First-principles data

Calculations on a neutral Si-on-Ni antisite defect in PtNiSi (No. 119) (supercell size: 24 atoms, reference: pure elements) with MACE-MPA-0 (machine-learned potential) yield a ΔE_f of 1.65 eV.
Calculations on a neutral P-on-As antisite defect in ordered AlP0.5As0.5 (No. 160) (supercell size: 64 atoms, reference: pure elements) with PBEsol+D3(BJ) yield a ΔE_f of -0.31 eV.
With DFT-PBEsol, we obtain for a neutral Al vacancy (site 2 of 4) in WPt6Al6 (No. 8) (supercell size: 26 atoms, reference: pure elements) a ΔE_f of 2.69 eV.
Calculations on a neutral Si-on-Co antisite defect in CoNiSi2 (No. 31) (32-atom supercell, -1.5% in-plane biaxial strain, (100)-oriented in the ordered crystal's frame, pure-element reservoirs) with DFT-r2SCAN (remark: doubtful: it includes the strain energy of another functional's geometry) yield a ΔE_f of 2.29 eV.
Calculations on a neutral interstitial Li atom in SC16 gallium monoarsenide (As-rich limit, 32-atom supercell) with DFT-PBE (remark: doubtful: it includes the strain energy of another functional's geometry) yield a ΔE_f of 0.71 eV.
With optB86b-vdW, we obtain for a neutral Si-on-Co antisite defect (site 2 of 2) in TiVCo2Si2 (No. 31) (supercell size: 24 atoms, reference: pure elements) (remark: doubtful: it includes the strain energy of another functional's geometry) a ΔE_f of 0.75 eV.
Calculations on a neutral Sb vacancy in ZnSnAsSb (No. 160) (supercell size: 28 atoms, reference: pure elements) with PBE+D3(BJ) (remark: doubtful: it includes the strain energy of another functional's geometry) yield a ΔE_f of 1.02 eV.
Calculations on a neutral Hf vacancy in ordered Hf0.5Zr0.5C (No. 166) (supercell size: 28 atoms, reference: pure elements) with MACE-MPA-0 (machine-learned potential) yield a ΔE_f of 8.17 eV.
Calculations on a neutral Ti vacancy in ThMn12-type Be12Ti (Be-rich limit, 52-atom supercell) with DFT-r2SCAN yield a ΔE_f of 2.43 eV.
Calculations on a neutral B vacancy in boron monophosphide (BP) (No. 119) (+1.6% biaxial (001) strain, 32-atom supercell, P-rich conditions) with DFT (LDA) (remark: doubtful: it includes the strain energy of another functional's geometry) yield a ΔE_f of 3.10 eV.
Calculations on a neutral Cu interstitial in K2MgZnF6 (Fm-3m) (30-atom cell, from the pure elements) with DFT-PBE yield a ΔE_f of 4.86 eV.
With DFT-r2SCAN, we obtain for a neutral Pd vacancy (site 2 of 2) in Pd3Cu (No. 139) (Cu-rich limit, 32-atom supercell) (remark: doubtful: it includes the strain energy of another functional's geometry) a ΔE_f of 0.99 eV.
Calculations on a neutral S vacancy (site 1 of 2) in indium(II) sulfide (InS) (No. 160) (S-rich limit, 28-atom supercell) with PBE+D3(BJ) yield a ΔE_f of 2.35 eV.
With SCAN, we obtain for a neutral Nb vacancy in A15 Nb3Ge (Pm-3n) (32-atom cell, Nb-rich) (remark: doubtful: it includes the strain energy of another functional's geometry) a ΔE_f of 1.64 eV.
Calculations on a neutral Sb-on-Bi antisite defect (next to 3 Se and 3 Te) in ordered BiSbSe1.5Te1.5 (No. 8) (supercell size: 30 atoms, reference: pure elements) with rev-vdW-DF2 (remark: doubtful: it includes the strain energy of another functional's geometry) yield a ΔE_f of 0.24 eV.
Calculations on a neutral In vacancy in CuAu-ordered InAlAs2 (P-4m2) (under -2.4% of biaxial strain in the (001) plane, 32-atom cell, from the pure elements) with DFT-PBEsol yield a ΔE_f of 2.82 eV.